At the optB86b-vdW on r2SCAN geometries level, dissolved Si in IrO2 (P42/mnm) (rich limits set by the pure elements or spontaneous vacancies, ignoring other compounds) (remark: not checked against measurements) shows an equilibrium interstitial diffusion activation energy Q in the Ir-rich limit, measured from its lowest-energy site of 6.45 eV and an equilibrium interstitial diffusion activation energy Q in the O-rich limit, measured from its lowest-energy site of 9.29 eV. At the r2SCAN with half a core hole level, an O atom (neighbours Ga at 1.84 Å (which has 3 O), Ga at 1.86 Å (4 O), Zn at 1.87 Å (4 O); 2.96 Å from the defect) at an O vacancy (charge 0; the missing O was bonded to 3 Ga; nearest metals Ga at 1.5 Å, Ga at 1.6 Å, Ga at 2.2 Å, Ga at 3.4 Å and Ga at 3.7 Å) in gallium zinc oxide (amorphous, 5 Ga per 1 Zn) (spectral broadening 1 eV, measured ZnO peak used as the energy calibration standard) (remark: such values missed their lab check; a learned potential made the glass) shows a leading-edge position of the O K-edge XAS at σ_abs = 0.25 Mb of 532.83 eV, a center of mass of the O K-edge XAS spectrum between 528 and 548 eV of 539.31 eV, an energy position of peak 1 of 2 in the O K-edge X-ray absorption near-edge structure of 535.6 eV and an E_peak (O K-edge XAS, 2nd of 2 peaks) of 543.8 eV. According to DD-r2SCAN, a pair made of interstitial F and a Ga atom occupying a Si lattice site (F_i–Ga_Si) in 4H-SiC (P6_3mc) (energetically preferred configuration in each charge state) (remark: the pair may not be bound; not checked against measurements) has a lowest principal value of the defect elastic dipole, q = -2, Fermi energy at the valence-band maximum (expansion positive) of 16.2 eV, an elastic dipole tensor, middle principal component, q = -2, E_F at VBM, positive if the defect expands the lattice of 17.8 eV and a maximum eigenvalue of the elastic dipole tensor P_ij for q = -2 and E_F = E_VBM (positive = expansive) of 25.3 eV. At the harmonic transition-state theory on r2SCAN+rVV10//rev-vdW-DF2 level, the reaction AlH3(N(CH3)3)* → AlH3* + N(CH3)3* on Al/Sc-terminated Al3Sc(111) precovered with 3.0 (Cp) per nm² (surface cell area 2.03 nm²) (remark: the same calculation in rev-vdW-DF2 missed its lab check on clean surfaces' barriers; the surface itself rearranges; may include a further rebuilding of the surface; no saddle was found on the path; may be too fast, as any rise to the separated fragments isn't counted) shows a log₁₀ of the forward rate constant k_f (s⁻¹) at 200 °C of 7.1, a log₁₀ of the forward rate constant k_f (s⁻¹) at 300 °C of 8.3 and a log₁₀ of the forward rate constant k_f (s⁻¹) at 400 °C of 9.2. According to r2SCAN, an O atom (bonded to 2 Ga and 1 Zn; 2.86 Å from the defect) at an O vacancy holding two H (charge 0; as two H on metals; the missing O was bonded to 3 Ga; nearest metals Ga at 1.8 Å, Ga at 2.1 Å, Ga at 2.2 Å, Zn at 3.4 Å and Ga at 3.5 Å) in amorphous Ga-Zn oxide (Ga:Zn = 2:1) (remark: not checked against measurements; a learned potential made the glass; with the core hole its sign may differ) has an O 1s binding energy shift without final-state effects, relative to the O average in the defect-free film of 0.26 eV and an initial-state chemical shift of the O 1s XPS binding energy from the same atom's defect-free value of 0.15 eV. At the PBEsol on r2SCAN geometries level, dissolved V in RuSi (Pm-3m) (rich limits set by the pure elements or spontaneous vacancies, ignoring other compounds) (remark: the same calculation in r2SCAN missed its lab check; the lone guest isn't fully relaxed; a moment differs between the k-meshes; this route is in doubt) shows an equilibrium activation energy for diffusion by the Si vacancy mechanism, relative to its most stable site (Ru-rich limit) of 3.77 eV and an equilibrium E_a for Si-vacancy-assisted diffusion from the ground-state site, Si-rich of 5.94 eV. At the r2SCAN level, BAs (F-43m) with Ge on 6.25% of the As sites (2.3×10²¹ cm⁻³) (periodic array of neutral dopants, at the undoped r2SCAN lattice) (remark: the same calculation in HSE06 missed its lab check) shows a Δm*_opt/m*_opt due to SOC (undoped host, rigid bands, same p) of 6 %. According to HISS, a Fe atom occupying a Hf lattice site (FeHf) in ordered Hf0.5Zr0.5O2 (Pc) (net magnetization 4 μB (q = +2), 5 μB (q = +1), metastable geometry for q = +1) (remark: the same atoms are lower as another defect) has a mass-weighted structural difference ΔQ = (Σ m_i ΔR_i²)^½ between charge states +2 and +1 of 2.79 amu^½ Å and a largest single-atom relaxation between charge states +2 and +1 of 0.43 Å. According to harmonic transition-state theory on rev-vdW-DF2, the MoCl5* + H* → MoCl4* + HCl* step on Si-terminated Mo3Si(110) bearing a H precoverage of 14.8 atoms per nm² (surface cell area 1.35 nm²) (remark: this method missed its lab check on clean surfaces' barriers; the layer rearranges into a higher form than its reference, and a lower one may exist; only an estimate, as no saddle converged; may be too fast, as any rise to the separated fragments isn't counted) has a log10 of the forward rate constant in site⁻¹ s⁻¹ at 200 °C and unit coverages of -0.4, a log10 of the forward rate constant in site⁻¹ s⁻¹ at 300 °C and unit coverages of 2.2 and a log10 of the forward rate constant in site⁻¹ s⁻¹ at 400 °C and unit coverages of 4.0. At the B3LYP-D4/C-PCM level, the first intermediate in the aqueous cleavage of the Si-O bond of Si-OH at a bridgehead of the cage Si(OSiH2O)3SiH (a cluster model of SiO2) by water (3 further explicit waters, in pure water, associative path; at this point: adduct) shows a length of the Si–O bond to the leaving group of 1.670 Å. At the HSE06 level, a pair made of a N atom occupying an O lattice site and a N atom occupying an O lattice site (NO–NO) in HfSiO4 (I4_1/amd) (charge -1, spin 1/2, about C1 symmetry, nucleus: O with 1 Si at 1.63 Å and 2 Hf at 2.12 to 2.25 Å, 2.81 Å from the atom with the most spin) (remark: this charge is never the stable one) shows a ¹⁷O hyperfine coupling (A_xx + A_yy + A_zz)/3 of -3.52 MHz, an A_dip(¹⁷O) (A∥ = A_iso + 2A_dip) of -2.80 MHz, a Voronoi spin population of the atom of 0.014 electrons, an atomic s spin population ρ_s (PAW sphere) of 0.001 electrons and a N_p↑ − N_p↓ in the atom's PAW sphere of 0.012 electrons. At the rev-vdW-DF2//r2SCAN+rVV10 level, the etch reaction GaF3(s) + Hacnac(g) → GaF2(acnac)(g) + HF(g) (acnac = 4-iminopent-2-en-2-olate) of bulk GaF3 (R-3c) (remark: only r2SCAN+rVV10 has a lab check's verdict) shows an overall reaction energy, normalized per atom removed of 1.22 eV. At the r2SCAN + one-dimensional multiphonon theory with HSE06 coupling level, a pair made of a Ga vacancy and a Ca atom occupying a Ga lattice site (VGa–CaGa) in beta-Ga2O3 (on Ga bonded to 4 O at 1.84 Å on average and Ga bonded to 6 O at 2.00 Å on average, magnetization 0 μB per cell at charge -2 and 1 μB per cell at charge -3, not the lowest-energy form at charge -2) (remark: one charge is never the lowest (negative U); may be a broken-symmetry spin state; the pair isn't bound at some charges; an unsure charge correction; the carrier's state changes on the way, so the curve is extrapolated; from an extrapolated curve; such values missed their lab check badly, and real capture can be far faster) shows an electron-capture cross section of the -2 charge state at 300 K, direct multiphonon process of 9e-23 cm². According to harmonic transition-state theory on rev-vdW-DF2, the surface reaction CCHCHCHCHC_ads → CCHCHCHCC_ads + H_ads on single-crystal Ir(100) (remark: this method missed its lab check on barriers) has a log₁₀ of the forward rate constant k_f (s⁻¹) at 200 °C of 8.8, a log₁₀ of the forward rate constant k_f (s⁻¹) at 300 °C of 9.6, a log₁₀ of the forward rate constant k_f (s⁻¹) at 400 °C of 10.1 and a 300 °C reverse rate constant per site at unit coverages, log10(k/s⁻¹) of 5.6. At the B2GP-PLYP-D3(BJ)//ωB97X-D3(BJ) level, gaseous MoCl(NCMe)2⁻ (singlet, anion of: bis(acetonitrile)chloromolybdenum) shows an E(triplet) − E(singlet) of 0.54 eV. According to PBEsol on HSE06 geometries, a pair made of a Mg atom occupying an Al lattice site and a C atom occupying an O lattice site (MgAl–CO) in corundum (Al2O3) (charge -1, spin 1, about C1 symmetry, nucleus: Mg with 5 O at 1.93 to 2.17 Å and 1 C at 2.20 Å, part of the defect, 2.2 Å from the atom with the most spin) has an e²qQ/h for ²⁵Mg of 4.94 MHz and a Voronoi spin population of the atom of 0.056 electrons. According to r2SCAN on r2SCAN+rVV10 geometries, one NH3 molecule in amorphous phase of TiSi2O6 (lowest-energy interstitial site of one cell, centre 2.28 Å from the nearest pristine host atom, shortest contact with the host N···Si 1.95 Å) (remark: not checked against measurements; a learned potential made the glass) has an insertion energy (from the gas phase, negative when bound) of -0.84 eV. According to r2SCAN on HSE06 geometries, a pair made of an Y atom occupying a Hf lattice site and a Sc atom occupying a Hf lattice site (YHf–ScHf) in monoclinic HfO2 (P2_1/c) (charge -1, spin 1/2, about C1 symmetry, nucleus: O with 1 Sc at 2.15 Å and 2 Hf at 2.17 to 2.22 Å, with the most spin) (remark: this charge is never the stable one) has an e²qQ/h for ¹⁷O of -11.5 MHz and a Voronoi spin population of the atom of 0.669 electrons. At the PBEsol + non-self-consistent spin-orbit coupling on rescaled r2SCAN geometries level, a free-standing [001] nanowire (d = 0.86 nm) of IrSi (Pnma) (26 atoms per unit cell, composition Ir13Si13, T = 300 K, transport along the wire axis) (remark: not checked against measurements) shows a Sharvin conductance at a Fermi-level offset of -0.2 eV of 2.01 G₀, a Sharvin conductance at a Fermi-level offset of -0.1 eV of 1.78 G₀, a Sharvin conductance at a Fermi-level offset of +0.1 eV of 2.48 G₀ and a Sharvin conductance at a Fermi-level offset of +0.2 eV of 1.75 G₀. At the r2SCAN ΔSCF on r2SCAN+rVV10 geometries level, an O atom (in a molecule with no bond to the surface; bonded to C; accepting an H bond from N) of intact adsorbed acetic acid on a-Si3N4 with 4.3 NH2 sites and 4.3 NH sites per nm² of surface (surface coverage 0.86 nm⁻²) (remark: its lab check passed, but had no case like this; one small patch, and a learned potential made the glass; the surface is metastable, as it has a lower form) shows a binding energy E_b of the oxygen 1s level with respect to the vacuum level of the surface without adsorbates (calibrated to one measured line) of 535.91 eV. At the r2SCAN ΔSCF on HSE06 geometries level, a C atom (bonded to 1 C at 1.66 Å and 3 Si at 1.91 to 1.94 Å; bonded to the added C; 6.4 Å into the 4H-SiC from the interface at the Si face (0001) of 4H-SiC) at C on Si's site (charge 0; 5.8 Å into the 4H-SiC from the interface at the Si face (0001) of 4H-SiC) in a stack of SiO2/4H-SiC stack with (0001) and (000-1) interfaces (remark: atoms' shifts narrowly missed their lab check; one small model of the interface) shows a C 1s CLS vs. the same atom with the defect absent of 0.65 eV. At the r2SCAN on r2SCAN+rVV10 geometries level, a freestanding SnO2 thin film with (001) surfaces and 2 cation layers derived from the orthorhombic α-PbO2-type structure (Pbcn) (indices based on a 4.7 × 5.7 × 5.2 Å unit cell, bare surfaces) (remark: not checked against measurements; the film left that phase as it relaxed, and what it became depends on the search) shows a surface excess energy per unit area relative to the parent crystal, averaged over both sides of 1.552 J m-2, an energy above the bulk P42/mnm rutile phase of 1361.4 meV per cation and an absolute vacuum-level difference between the two surfaces of 0.00 eV. According to HSE06 on r2SCAN geometries, a Zn atom (bonded to 4 O; 3.79 Å from the defect) at an O vacancy (charge +2; the missing O was bonded to 3 In and 1 Zn; nearest metals In at 2.3 Å, In at 2.3 Å, In at 2.4 Å, Zn at 2.8 Å and Zn at 3.3 Å) in amorphous oxide with a metal composition of In:Ga:Zn = 2:1:3 (remark: such values missed their lab check; a learned potential made the glass) has a ⁶⁷Zn quadrupolar coupling constant C_Q of 19.4 MHz. At the r2SCAN on r2SCAN+rVV10 geometries level, an F atom (in F5W; bonded to W, and to La of the surface) of the adsorbed product of the step O-H* + WF6 → O-WF5* + HF on hydroxylated hexagonal La2O3(0001) with a surface OH concentration of 10.0 × 10¹⁴ cm⁻² (surface coverage 0.83 nm⁻²) (remark: one of several forms of this termination; the surface is metastable, as it has a lower form; the product may have lower forms; a little less sure, as it converged slowly) shows a Bader charge of F with the core hole (hole charge included) of -0.03 e and a Bader electrons gained by the adsorbate upon core-hole creation (overestimates the charge transfer) of 0.21. According to PBEsol, Pd at the Σ5 (001) twist grain boundary in fcc Rh (one solute atom per 0.72 nm²) (remark: only its sign in r2SCAN was checked against measurements) has a solute-induced change in the work of separation per solute atom in the Rice-Wang model, lowest-energy site on either fracture surface (negative = embrittling) of -0.25 eV. According to r2SCAN, a free-standing [111] nanowire (d = 1.3 nm) of RhSi (P2_13) (84-atom Rh42Si42 repeat unit) (remark: this method missed its lab check on elements' work functions; partly reconstructed from the ideal cut) has a work function Φ of 4.72 eV. According to rev-vdW-DF2, H adatom on Al/Ir-terminated IrAl(110) with 2.9 N(CH3)2 per nm² preadsorbed (surface cell area 1.02 nm²) has a minimum bond length from adsorbed-species hydrogen to surface iridium of 1.63 Å. According to G0W0@ωB97X-D3(BJ)//ωB97X-D3(BJ), gaseous MnCp(OH) (name: (cyclopentadienyl)(hydroxo)manganese) (remark: not checked against measurements) has a binding energy of occupied level 7, counted from the highest, with levels of like energy grouped of 11.3 eV, a binding energy of occupied level 8, counted from the highest, with levels of like energy grouped of 12.0 eV, a binding energy of occupied level 9, counted from the highest, with levels of like energy grouped of 12.4 eV, a binding energy of occupied level 10, counted from the highest, with levels of like energy grouped of 13.3 eV, a binding energy of occupied level 11, counted from the highest, with levels of like energy grouped of 13.5 eV and a binding energy of occupied level 12, counted from the highest, with levels of like energy grouped of 13.8 eV. According to r2SCAN+rVV10, the reaction SiH2Cl2(g) → SiHCl2* + H* (dissociative adsorption; SiHCl2 goes to the B atom and H to the Ge atom) at the two atoms of one dimer (bare Ge and bare B) on clean Ge(001) 2×1 (2.56 nm² surface cell) (remark: not checked against measurements; one fragment hasn't reached its own site; other bonds change too) has an energy change on going from the separated reactants to the product of -1.45 eV. According to RPBE on r2SCAN geometries, Ir diffusion via vacancies in TiC (Fm-3m) (substitutional on the C site, paired with V_C) (remark: the same calculation in r2SCAN missed its lab check) has an E_a for diffusion at constant c_v of 1.77 eV. At the r2SCAN+rVV10//rev-vdW-DF2 level, CHCCHCC on Al/Co-terminated CoAl(110) with 14.3 preadsorbed Al atoms/nm² (surface cell area 0.91 nm²) (remark: the same calculation in rev-vdW-DF2 missed its lab check on clean surfaces; the surface itself rearranges; the slab's lower magnetic state isn't used) shows a formation energy with CH4(g) and H2(g) as reference states of 8.10 eV and a change in E_ads with respect to the pristine surface (positive = less strongly bound) of 1.66 eV. At the r2SCAN+rVV10 level, the band of the bend of OH bonded to Al (mixed with the Al-O stretch of OH bonded to Al; 3 modes per cell) at the reacting site before the step O-H* + SiMe3(NMe2) → O-SiMe3* + HNMe2 on AlN(10-10), with one OH on each top Al and one H on each top N (0.9 nm² cell) shows a lowest harmonic frequency in the band of 799 cm^-1 and a harmonic wavenumber of the highest mode in the band of 839 cm^-1.